DFT results

At the r²SCAN with semicore states level, an O atom (bonded to 1 In, 1 Ga and 1 Zn at 1.83 to 2.09 Å) in amorphous In-Ga-Zn-O (In:Ga:Zn = 2:3:1) (non-defective cell, melt-quench realization 3) (remark: such values missed their lab check; a learned potential made the glass) shows a NQCC C_Q for ¹⁷O of 4.29 MHz. At the r2SCAN level, an O atom (bonded to 1 Ga and 2 Zn; 2.83 Å from the defect) at an O vacancy with one H 2.2 Å away (charge -1; as H on metal; the missing O was bonded to 2 Ga and 1 Zn; the metals nearest to the vacant site are Ga at 1.2 Å, Zn at 1.9 Å, Ga at 2.4 Å, Ga at 2.7 Å and Zn at 3.1 Å) in gallium zinc oxide (amorphous, 2 Ga per 1 Zn) (remark: such values missed their lab check; a learned potential made the glass; metals trap two of the electrons) shows a NQCC C_Q for ¹⁷O of 5.55 MHz and an electric-field-gradient (EFG) asymmetry η of 0.20. According to HSE06 on r²SCAN geometries, an O atom (bonded to 2 Ga and 1 Zn; 3.60 Å from the defect) at an O vacancy (charge +2; the missing O was bonded to 2 Ga; nearest metals Ga at 1.6 Å, Ga at 2.7 Å, Zn at 2.8 Å, Ga at 3.1 Å and In at 3.5 Å) in amorphous In-Ga-Zn-O (In:Ga:Zn = 1:3:2) (remark: such values missed their lab check; a learned potential made the glass; includes a lasting rearrangement of the glass) has a NQCC C_Q for ¹⁷O of 4.67 MHz. At the r2SCAN level, an O atom (bonded to 1 In and 2 Ga; 2.92 Å from the defect) at an O vacancy with one H 3.5 Å away (charge -1; as H on metal; the missing O was bonded to 1 In and 2 Ga; the metals nearest to the vacant site are In at 1.5 Å, Ga at 1.7 Å, In at 2.6 Å, Ga at 2.9 Å and Ga at 3.2 Å) in amorphous In-Ga-Zn oxide (In:Ga:Zn = 1:2:1) (remark: such values missed their lab check; a learned potential made the glass; metals trap two of the electrons, and in HSE06 such forms are almost never as stable as charge +1) shows a NQCC C_Q for ¹⁷O of 5.95 MHz and an electric-field-gradient (EFG) asymmetry η of 0.71. At the r2SCAN level, an O atom (bonded to 1 In and 3 Zn; 2.88 Å from the defect) at an O vacancy holding one H (charge -1; as H on metal; the missing O was bonded to 2 In and 2 Zn; nearest metals Zn at 1.8 Å, In at 2.3 Å, In at 2.4 Å, Zn at 2.7 Å and Zn at 3.6 Å) in indium zinc oxide (amorphous, 1 In per 5 Zn) (remark: such values missed their lab check; a learned potential made the glass; it may ionize in a larger cell; metals trap two of the electrons, and in HSE06 such forms are almost never as stable as charge +1) shows a NQCC C_Q for ¹⁷O of 1.86 MHz and an electric-field-gradient (EFG) asymmetry η of 0.63. According to LAK on r²SCAN geometries, an O atom (bonded to 3 In; 2.80 Å from the defect) at an O vacancy with one H 2.7 Å away (charge -1; as H on metal; the missing O was bonded to 4 In; the metals nearest to the vacant site are In at 1.9 Å, In at 2.3 Å, In at 2.6 Å, In at 2.7 Å and In at 2.8 Å) in amorphous In-Ga-Zn-O (In:Ga:Zn = 3:1:1) (remark: such values missed their lab check; a learned potential made the glass; it may ionize in a larger cell; metals trap two of the electrons, and in HSE06 such forms are almost never as stable as charge +1) has a NQCC C_Q for ¹⁷O of 5.06 MHz. According to LAK on r²SCAN geometries, an O atom (bonded to 1 In and 3 Zn; 2.68 Å from the defect) at an O vacancy holding one H (charge -1; as H on metal; the missing O was bonded to 2 In and 2 Zn; nearest metals Zn at 1.9 Å, In at 1.9 Å, Zn at 2.4 Å, In at 2.6 Å and Zn at 3.0 Å) in indium zinc oxide (amorphous, 1 In per 2 Zn) (remark: such values missed their lab check; a learned potential made the glass; it may ionize in a larger cell; metals trap two of the electrons, and in HSE06 such forms are almost never as stable as charge +1) has a NQCC C_Q for ¹⁷O of -1.70 MHz. According to HSE06 on r²SCAN geometries, an O atom (bonded to 2 In and 2 Zn; to 1 In and 3 Zn without the defect; 2.98 Å from the defect) at interstitial H (charge -1; as H on metal; nearest metals Zn at 1.6 Å, Zn at 1.7 Å, In at 2.9 Å, In at 3.3 Å and Zn at 3.6 Å) in indium zinc oxide (amorphous, 2 In per 1 Zn) (remark: such values missed their lab check; a learned potential made the glass; usually not the lowest form at this charge; includes a lasting rearrangement of the glass; the sign means little, as η is near 1) has a NQCC C_Q for ¹⁷O of -2.08 MHz. At the LAK on r²SCAN geometries level, an O atom (bonded to 2 Ga and 1 Zn; 3.61 Å from the defect) at an O vacancy holding two H (charge 0; as two H on metals; the missing O was bonded to 2 Ga and 1 Zn; nearest metals Ga at 1.8 Å, Ga at 2.4 Å, Zn at 2.6 Å, Ga at 3.0 Å and Ga at 3.6 Å) in amorphous In-Ga-Zn-O (In:Ga:Zn = 1:4:1) (remark: such values missed their lab check; a learned potential made the glass; includes a lasting rearrangement of the glass) shows a NQCC C_Q for ¹⁷O of 5.16 MHz. At the r²SCAN with semicore states level, an O atom (bonded to 2 Ga and 1 Zn at 1.82 to 2.28 Å) in gallium zinc oxide (amorphous, 5 Ga per 1 Zn) (non-defective cell, melt-quench realization 5) (remark: such values missed their lab check; a learned potential made the glass) shows a NQCC C_Q for ¹⁷O of 4.95 MHz. At the HSE06 on r²SCAN geometries level, an O atom (neighbours In at 1.99 Å (which has 4 O), In at 2.08 Å (6 O), In at 2.11 Å (4 O); 3.26 Å from the defect) at an O vacancy with one H 3.2 Å away (charge -1; as H on metal; the missing O was bonded to 4 In; the metals nearest to the vacant site are In at 1.8 Å, In at 1.8 Å, In at 2.4 Å, In at 3.8 Å and In at 3.8 Å) in indium gallium oxide (amorphous, 3 In per 1 Ga) (remark: such values missed their lab check; a learned potential made the glass; metals trap two of the electrons, and in HSE06 such forms are almost never as stable as charge +1) shows a NQCC C_Q for ¹⁷O of 5.00 MHz and an electric-field-gradient (EFG) asymmetry η of 0.38. According to LAK on r²SCAN geometries, an O atom (bonded to 2 In and 2 Zn; 3.26 Å from the defect) at an O vacancy (charge 0; the missing O was bonded to 2 In and 1 Ga; nearest metals Ga at 1.5 Å, In at 1.7 Å, In at 2.2 Å, Ga at 3.3 Å and Ga at 3.5 Å) in amorphous In-Ga-Zn oxide (In:Ga:Zn = 1:1:2) (remark: such values missed their lab check; a learned potential made the glass) has a NQCC C_Q for ¹⁷O of 1.86 MHz. At the LAK on r²SCAN geometries level, an O atom (bonded to 2 Ga and 2 Zn; 2.29 Å from the defect) at an O vacancy (charge +2; the missing O was bonded to 2 Ga and 2 Zn; nearest metals Ga at 2.1 Å, Zn at 2.2 Å, Zn at 2.4 Å, Ga at 2.4 Å and Zn at 3.2 Å) in amorphous In-Ga-Zn-O (In:Ga:Zn = 2:1:3) (remark: such values missed their lab check; a learned potential made the glass) shows a NQCC C_Q for ¹⁷O of -3.23 MHz. At the r2SCAN level, an O atom (bonded to 4 In and 1 Zn; 3.52 Å from the defect) at an O vacancy holding two H (charge 0; as two H on metals; the missing O was bonded to 2 In and 1 Zn; nearest metals Zn at 1.9 Å, In at 2.2 Å, In at 2.4 Å, Zn at 3.2 Å and In at 3.4 Å) in indium zinc oxide (amorphous, 5 In per 1 Zn) (remark: such values missed their lab check; a learned potential made the glass; the structure isn't a minimum in HSE06) shows a NQCC C_Q for ¹⁷O of -1.81 MHz and an electric-field-gradient (EFG) asymmetry η of 0.08. At the LAK on r²SCAN geometries level, an O atom (bonded to 1 In and 2 Ga at 1.85 to 2.07 Å) in indium gallium oxide (amorphous, 1 In per 5 Ga) (non-defective cell, melt-quench realization 7) (remark: such values missed their lab check; a learned potential made the glass) shows a NQCC C_Q for ¹⁷O of 5.93 MHz. According to LAK on r²SCAN geometries, an O atom (of a hydroxyl; neighbours In at 2.23 Å (which has 6 O), In at 2.26 Å (6 O), In at 2.48 Å (6 O); H at 0.977 Å; 0.98 Å from the defect) at interstitial H (charge -1; as a hydroxyl; nearest metals In at 2.4 Å, In at 2.7 Å, In at 2.8 Å, Ga at 2.9 Å and In at 3.4 Å) in amorphous In-Ga-Zn-O (In:Ga:Zn = 10:1:1) (remark: such values missed their lab check; a learned potential made the glass; the structure isn't a minimum in HSE06; it may ionize in a larger cell; metals trap two of the electrons, and in HSE06 such forms are almost never as stable as charge +1; includes a lasting rearrangement of the glass) has a NQCC C_Q for ¹⁷O of -5.24 MHz and an electric-field-gradient (EFG) asymmetry η of 0.61. At the HSE06 on r²SCAN geometries level, an O atom (bonded to 2 In and 1 Ga; to 3 In and 1 Ga without the defect; 1.65 Å from the defect) at interstitial H (charge -1; as a hydroxyl; nearest metals Ga at 2.4 Å, Zn at 2.4 Å, In at 2.5 Å, In at 2.8 Å and Ga at 3.3 Å) in amorphous InGaZnO4 (cooled at 3 K/ps) (remark: such values missed their lab check; a learned potential made the glass; it may ionize in a larger cell; metals trap two of the electrons, and in HSE06 such forms are almost never as stable as charge +1; includes a lasting rearrangement of the glass) shows a NQCC C_Q for ¹⁷O of 4.83 MHz. At the HSE06 on r²SCAN geometries level, an O atom (bonded to 2 In and 1 Zn; 2.85 Å from the defect) at an O vacancy with one H 2.2 Å away (charge -1; as H on metal; the missing O was bonded to 2 In and 1 Zn; the metals nearest to the vacant site are Zn at 1.7 Å, In at 2.0 Å, In at 2.4 Å, Zn at 2.9 Å and Ga at 3.5 Å) in amorphous In-Ga-Zn-O (In:Ga:Zn = 2:1:2) (remark: such values missed their lab check; a learned potential made the glass; metals trap two of the electrons, and in HSE06 such forms are almost never as stable as charge +1) shows a NQCC C_Q for ¹⁷O of 5.31 MHz. At the r²SCAN with semicore states level, an O atom (bonded to 2 In and 1 Zn at 1.99 to 2.14 Å) in indium zinc oxide (amorphous, 1 In per 1 Zn) (non-defective cell, melt-quench realization 5) (remark: such values missed their lab check; a learned potential made the glass) shows a NQCC C_Q for ¹⁷O of 5.04 MHz. At the r2SCAN level, an O atom (bonded to 2 In and 1 Ga; 2.92 Å from the defect) at an O vacancy with one H 2.6 Å away (charge -1; as H on metal; the missing O was bonded to 3 In and 1 Ga; the metals nearest to the vacant site are In at 1.7 Å, Ga at 2.2 Å, In at 2.2 Å, Ga at 2.5 Å and Ga at 3.5 Å) in indium gallium oxide (amorphous, 2 In per 1 Ga) (remark: such values missed their lab check; a learned potential made the glass; metals trap two of the electrons, and in HSE06 such forms are almost never as stable as charge +1) shows a NQCC C_Q for ¹⁷O of 3.51 MHz and an electric-field-gradient (EFG) asymmetry η of 0.79. According to r²SCAN with semicore states, an O atom (bonded to 1 In, 1 Ga and 1 Zn at 1.83 to 2.12 Å) in amorphous In-Ga-Zn oxide (In:Ga:Zn = 3:2:1) (defect-free, quenched sample 4) (remark: such values missed their lab check; a learned potential made the glass) has a NQCC C_Q for ¹⁷O of 5.93 MHz. At the HSE06 on r²SCAN geometries level, an O atom (bonded to 1 Ga and 2 Zn; 3.09 Å from the defect) at an O vacancy holding two H (charge +2; as one H on metal and a hydroxyl; the missing O was bonded to 4 Zn; nearest metals Zn at 1.9 Å, Zn at 2.0 Å, Zn at 2.4 Å, Zn at 2.7 Å and Zn at 3.5 Å) in amorphous Ga-Zn oxide (Ga:Zn = 1:5) (remark: such values missed their lab check; a learned potential made the glass) shows a NQCC C_Q for ¹⁷O of 5.53 MHz. According to LAK on r²SCAN geometries, an O atom (bonded to 1 Ga and 2 Zn at 1.85 to 1.92 Å) in gallium zinc oxide (amorphous, 1 Ga per 2 Zn) (non-defective cell, melt-quench realization 6) (remark: such values missed their lab check; a learned potential made the glass) has a NQCC C_Q for ¹⁷O of 4.30 MHz. At the HSE06 on r²SCAN geometries level, an O atom (bonded to 2 In and 1 Ga; 3.80 Å from the defect) at an O vacancy (charge 0; the missing O was bonded to 2 In and 2 Ga; nearest metals In at 2.0 Å, Ga at 2.0 Å, Ga at 2.4 Å, In at 2.9 Å and In at 3.4 Å) in amorphous In-Ga oxide (In:Ga = 1:1) (remark: such values missed their lab check; a learned potential made the glass) shows a NQCC C_Q for ¹⁷O of 5.93 MHz. At the LAK on r²SCAN geometries level, an O atom (bonded to 3 Ga; 3.87 Å from the defect) at interstitial H (charge +1; as a hydroxyl; nearest metals Ga at 2.4 Å, Ga at 2.5 Å, In at 2.5 Å, Ga at 2.6 Å and In at 2.8 Å) in indium gallium oxide (amorphous, 1 In per 2 Ga) (remark: such values missed their lab check; a learned potential made the glass; the sign means little, as η is near 1) shows a NQCC C_Q for ¹⁷O of -3.85 MHz. At the r2SCAN level, an O atom (bonded to 1 Ga and 3 Zn; 3.73 Å from the defect) at an O vacancy (charge +2; the missing O was bonded to 1 Ga and 3 Zn; nearest metals Zn at 2.2 Å, Ga at 2.3 Å, Zn at 2.5 Å, Zn at 2.6 Å and Ga at 3.1 Å) in amorphous In-Ga-Zn-O (In:Ga:Zn = 1:3:6) (remark: such values missed their lab check; a learned potential made the glass; includes a lasting rearrangement of the glass) shows a NQCC C_Q for ¹⁷O of 2.35 MHz and an electric-field-gradient (EFG) asymmetry η of 0.86. At the LAK on r²SCAN geometries level, an O atom (bonded to 2 In and 1 Ga; 3.43 Å from the defect) at an O vacancy holding one H (charge -1; as H on metal; the missing O was bonded to 1 In and 3 Zn; nearest metals Zn at 1.7 Å, Zn at 1.9 Å, In at 2.0 Å, Zn at 2.1 Å and Zn at 3.3 Å) in amorphous In-Ga-Zn-O (In:Ga:Zn = 3:1:2) (remark: such values missed their lab check; a learned potential made the glass; it may ionize in a larger cell; metals trap two of the electrons, and in HSE06 such forms are almost never as stable as charge +1) shows a NQCC C_Q for ¹⁷O of 4.15 MHz. At the HSE06 on r²SCAN geometries level, an O atom (bonded to 1 Ga and 2 Zn; 3.44 Å from the defect) at interstitial H (charge -1; as H on metal; nearest metals Zn at 1.6 Å, Zn at 1.6 Å, Ga at 2.7 Å, Ga at 3.0 Å and Ga at 3.4 Å) in gallium zinc oxide (amorphous, 1 Ga per 1 Zn) (remark: such values missed their lab check; a learned potential made the glass; usually not the lowest form at this charge; includes a lasting rearrangement of the glass) shows a NQCC C_Q for ¹⁷O of 5.43 MHz. According to HSE06 on r²SCAN geometries, an O atom (of a hydroxyl; neighbours In at 2.16 Å (which has 6 O), In at 2.28 Å (5 O), In at 2.40 Å (6 O); H at 1.028 Å; 1.03 Å from the defect) at interstitial H (charge -1; as a hydroxyl; nearest metals In at 2.3 Å, In at 2.7 Å, In at 2.7 Å, In at 2.8 Å and In at 3.1 Å) in amorphous In2O3 (remark: such values missed their lab check; a learned potential made the glass; it may ionize in a larger cell; metals trap two of the electrons, and in HSE06 such forms are almost never as stable as charge +1; includes a lasting rearrangement of the glass; the sign means little, as η is near 1) has a NQCC C_Q for ¹⁷O of 2.75 MHz and an electric-field-gradient (EFG) asymmetry η of 0.80.